Computed values

trigonal ZnIn<sub>2</sub>SeS<sub>2</sub> in P3m1, #156 / r2SCAN+rVV10 / m*<sub>DOS</sub>,e: 0.15 m_e / m*<sub>e</sub> along the lightest axis: 0.12 m_e / heaviest principal electron mass: 0.18 m_e / splitting between the lowest and next conduction bands at the conduction band minimum: 1.54 eV / DOS effective mass m<sub>d</sub>* for holes: 2.26 m_e / effective hole mass m<sub>h</sub>* along the direction of smallest mass: 0.47 m_e
trigonal AlGe<sub>2</sub>Se in P-3m1, #164 / r2SCAN+rVV10 / m*<sub>DOS</sub>,e: 0.98 m_e / m*<sub>e</sub> along the lightest axis: 0.30 m_e / heaviest principal electron mass: 0.44 m_e / splitting between the lowest and next conduction bands at the conduction band minimum: 0.69 eV / DOS effective mass m<sub>d</sub>* for holes: 1.45 m_e / effective hole mass m<sub>h</sub>* along the direction of smallest mass: 0.30 m_e
tetragonal KInTe<sub>2</sub> in I4/mcm, #140 / r2SCAN+rVV10 / m*<sub>DOS</sub>,e: 0.30 m_e / m*<sub>e</sub> along the lightest axis: 0.26 m_e / heaviest principal electron mass: 0.33 m_e / splitting between the lowest and next conduction bands at the conduction band minimum: 2.26 eV / DOS effective mass m<sub>d</sub>* for holes: 1.91 m_e / effective hole mass m<sub>h</sub>* along the direction of smallest mass: 0.56 m_e
naphthalene (C<sub>10</sub>H<sub>8</sub>) / r2SCAN+rVV10 / m*<sub>DOS</sub>,e: 6.40 m_e / m*<sub>e</sub> along the lightest axis: 2.22 m_e / heaviest principal electron mass: 26.69 m_e / splitting between the lowest and next conduction bands at the conduction band minimum: 0.44 eV / DOS effective mass m<sub>d</sub>* for holes: 6.01 m_e / effective hole mass m<sub>h</sub>* along the direction of smallest mass: 2.32 m_e
trigonal SrMg<sub>4</sub>Sb<sub>2</sub>Te<sub>2</sub> in P-3m1, #164 / DFT (r2SCAN) / m*<sub>DOS</sub>,e: 1.10 m_e / r2SCAN electron effective mass m<sub>n</sub>* (minimum over directions): 0.28 m_e / m<sub>e</sub>* (r2SCAN, heaviest direction): 1.11 m_e / splitting between the lowest and next conduction bands at the conduction band minimum: 0.31 eV / DOS effective mass m<sub>d</sub>* for holes: 2.17 m_e / effective hole mass m<sub>h</sub>* along the direction of smallest mass: 0.70 m_e
chalcopyrite ZnSiSb<sub>2</sub> / r2SCAN+rVV10 / m*<sub>DOS</sub>,e: 0.85 m_e / m*<sub>e</sub> along the lightest axis: 0.21 m_e / heaviest principal electron mass: 0.26 m_e / splitting between the lowest and next conduction bands at the conduction band minimum: 0.03 eV / DOS effective mass m<sub>d</sub>* for holes: 0.37 m_e / effective hole mass m<sub>h</sub>* along the direction of smallest mass: 0.25 m_e
tetragonal MgHg<sub>2</sub>MnTe<sub>4</sub> in I-42m, #121 / r2SCAN+rVV10 / m*<sub>DOS</sub>,e: 0.13 m_e / m*<sub>e</sub> along the lightest axis: 0.12 m_e / heaviest principal electron mass: 0.19 m_e / splitting between the lowest and next conduction bands at the conduction band minimum: 0.57 eV / DOS effective mass m<sub>d</sub>* for holes: 1.68 m_e / effective hole mass m<sub>h</sub>* along the direction of smallest mass: 0.59 m_e
spinel ZnAl<sub>2</sub>Se<sub>4</sub> / r2SCAN+rVV10 / m*<sub>DOS</sub>,e: 0.94 m_e / m*<sub>e</sub> along the lightest axis: 0.43 m_e / heaviest principal electron mass: 0.43 m_e / splitting between the lowest and next conduction bands at the conduction band minimum: 0.00 eV / DOS effective mass m<sub>d</sub>* for holes: 4.33 m_e / effective hole mass m<sub>h</sub>* along the direction of smallest mass: 0.55 m_e
orthorhombic CsYHgSe<sub>3</sub> in Cmcm, #63 / r2SCAN+rVV10 / m*<sub>DOS</sub>,e: 0.29 m_e / m*<sub>e</sub> along the lightest axis: 0.24 m_e / heaviest principal electron mass: 0.49 m_e / splitting between the lowest and next conduction bands at the conduction band minimum: 0.87 eV / DOS effective mass m<sub>d</sub>* for holes: 1.06 m_e / effective hole mass m<sub>h</sub>* along the direction of smallest mass: 0.29 m_e
Ag2PdI4 in Cmce / r2SCAN+rVV10 / m*<sub>DOS</sub>,e: 4.21 m_e / m*<sub>e</sub> along the lightest axis: 1.19 m_e / heaviest principal electron mass: 1.88 m_e / splitting between the lowest and next conduction bands at the conduction band minimum: 0.12 eV / DOS effective mass m<sub>d</sub>* for holes: 0.77 m_e / effective hole mass m<sub>h</sub>* along the direction of smallest mass: 0.33 m_e
tetragonal NaHf<sub>2</sub>N<sub>3</sub> in I4/mmm, #139 / DFT (r2SCAN) / m*<sub>DOS</sub>,e: 0.955 m_e / m*<sub>e</sub> along the lightest axis: 0.252 m_e / heaviest principal electron mass: 25.259 m_e / splitting between the lowest and next conduction bands at the conduction band minimum: 0.13 eV / DOS effective mass m<sub>d</sub>* for holes: 1.33 m_e / effective hole mass m<sub>h</sub>* along the direction of smallest mass: 0.542 m_e
tetragonal LiHg<sub>2</sub>GaS<sub>4</sub> in I-42m, #121 / DFT (r2SCAN) / m*<sub>DOS</sub>,e: 0.18 m_e / m*<sub>e</sub> along the lightest axis: 0.18 m_e / heaviest principal electron mass: 0.21 m_e / splitting between the lowest and next conduction bands at the conduction band minimum: 2.78 eV / DOS effective mass m<sub>d</sub>* for holes: 1.46 m_e / effective hole mass m<sub>h</sub>* along the direction of smallest mass: 0.85 m_e
trigonal Ga<sub>3</sub>AsSe<sub>2</sub> in P3m1, #156 / r2SCAN+D4 / m*<sub>DOS</sub>,e: 0.12 m_e / smallest splitting between the lowest and next conduction bands near the conduction band minimum: 1.15 eV / m*<sub>e</sub> along the lightest axis: 0.11 m_e / heaviest principal electron mass: 0.14 m_e / splitting between the lowest and next conduction bands at the conduction band minimum: 1.25 eV / DOS effective mass m<sub>d</sub>* for holes: 0.74 m_e
orthorhombic Hg<sub>2</sub>AsI in Pmma, #51 / r2SCAN+D4 / m*<sub>DOS</sub>,e: 0.10 m_e / smallest splitting between the lowest and next conduction bands near the conduction band minimum: 0.87 eV / m*<sub>e</sub> along the lightest axis: 0.05 m_e / heaviest principal electron mass: 0.18 m_e / splitting between the lowest and next conduction bands at the conduction band minimum: 0.98 eV / DOS effective mass m<sub>d</sub>* for holes: 2.66 m_e
orthorhombic Ba<sub>3</sub>Pb<sub>5</sub>S<sub>8</sub> in Pmm2, #25 / r2SCAN+rVV10 / m*<sub>DOS</sub>,e: 0.90 m_e / m*<sub>e</sub> along the lightest axis: 0.26 m_e / heaviest principal electron mass: 1.41 m_e / splitting between the lowest and next conduction bands at the conduction band minimum: 0.15 eV / DOS effective mass m<sub>d</sub>* for holes: 0.64 m_e / effective hole mass m<sub>h</sub>* along the direction of smallest mass: 0.41 m_e
AgHg2AsBr2 in I-42d / r2SCAN+rVV10 / m*<sub>DOS</sub>,e: 0.15 m_e / m*<sub>e</sub> along the lightest axis: 0.15 m_e / heaviest principal electron mass: 0.18 m_e / splitting between the lowest and next conduction bands at the conduction band minimum: 2.96 eV / DOS effective mass m<sub>d</sub>* for holes: 1.13 m_e / effective hole mass m<sub>h</sub>* along the direction of smallest mass: 1.15 m_e
monoclinic Cr<sub>2</sub>SeS in C2, #5 / DFT (r2SCAN) / m*<sub>DOS</sub>,e: 0.83 m_e / m*<sub>e</sub> along the lightest axis: 0.25 m_e / heaviest principal electron mass: 1.34 m_e / splitting between the lowest and next conduction bands at the conduction band minimum: 0.74 eV / DOS effective mass m<sub>d</sub>* for holes: 2.86 m_e / effective hole mass m<sub>h</sub>* along the direction of smallest mass: 0.88 m_e
epsilon-InSe in P-6m2 / r2SCAN+rVV10 / m*<sub>DOS</sub>,e: 0.12 m_e / m*<sub>e</sub> along the lightest axis: 0.09 m_e / heaviest principal electron mass: 0.15 m_e / splitting between the lowest and next conduction bands at the conduction band minimum: 1.19 eV / DOS effective mass m<sub>d</sub>* for holes: 0.67 m_e / effective hole mass m<sub>h</sub>* along the direction of smallest mass: 0.11 m_e [experiment: InSe (phase not stated): electron mass = 0.143 m_e; InSe (γ, R3m): hole mass = 0.17 m_e (along c, photoluminescence)]
orthorhombic BiCdO<sub>2</sub>Br in Cmcm, #63 / r2SCAN+D4 / m*<sub>DOS</sub>,e: 0.61 m_e / smallest splitting between the lowest and next conduction bands near the conduction band minimum: 0.95 eV / m*<sub>e</sub> along the lightest axis: 0.38 m_e / heaviest principal electron mass: 1.35 m_e / splitting between the lowest and next conduction bands at the conduction band minimum: 1.06 eV / DOS effective mass m<sub>d</sub>* for holes: 4.50 m_e
trigonal Sn<sub>2</sub>SeCl<sub>2</sub> in P-3m1, #164 / r2SCAN+rVV10 / m*<sub>DOS</sub>,e: 0.77 m_e / m*<sub>e</sub> along the lightest axis: 0.25 m_e / heaviest principal electron mass: 22.56 m_e / splitting between the lowest and next conduction bands at the conduction band minimum: 1.42 eV / DOS effective mass m<sub>d</sub>* for holes: 0.68 m_e / effective hole mass m<sub>h</sub>* along the direction of smallest mass: 0.61 m_e
orthorhombic TlSnSeCl in Pmmn, #59 / DFT (r2SCAN) / m*<sub>DOS</sub>,e: 0.47 m_e / m*<sub>e</sub> along the lightest axis: 0.15 m_e / heaviest principal electron mass: 1.10 m_e / splitting between the lowest and next conduction bands at the conduction band minimum: 0.60 eV / DOS effective mass m<sub>d</sub>* for holes: 0.67 m_e / effective hole mass m<sub>h</sub>* along the direction of smallest mass: 0.13 m_e
tetragonal CdI<sub>2</sub> in P4<sub>2</sub>/nmc, #137 / DFT (r2SCAN) / m*<sub>DOS</sub>,e: 0.27 m_e / m*<sub>e</sub> along the lightest axis: 0.27 m_e / heaviest principal electron mass: 0.30 m_e / splitting between the lowest and next conduction bands at the conduction band minimum: 1.23 eV / DOS effective mass m<sub>d</sub>* for holes: 3.42 m_e / effective hole mass m<sub>h</sub>* along the direction of smallest mass: 1.33 m_e
trigonal Mo<sub>2</sub>TeS<sub>3</sub> in P3m1, #156 / r2SCAN+D4 / m*<sub>DOS</sub>,e: 1.91 m_e / smallest splitting between the lowest and next conduction bands near the conduction band minimum: 0.87 eV / m*<sub>e</sub> along the lightest axis: 0.41 m_e / splitting between the lowest and next conduction bands at the conduction band minimum: 0.96 eV / DOS effective mass m<sub>d</sub>* for holes: 1.43 m_e / smallest energy separation to the next band among states near the valence band maximum: 0.67 eV
epsilon-MoO<sub>3</sub> / r2SCAN+D4 / m*<sub>DOS</sub>,e: 2.63 m_e / smallest splitting between the lowest and next conduction bands near the conduction band minimum: 0.05 eV / m*<sub>e</sub> along the lightest axis: 0.61 m_e / splitting between the lowest and next conduction bands at the conduction band minimum: 0.08 eV / DOS effective mass m<sub>d</sub>* for holes: 5.24 m_e / smallest energy separation to the next band among states near the valence band maximum: 0.00 eV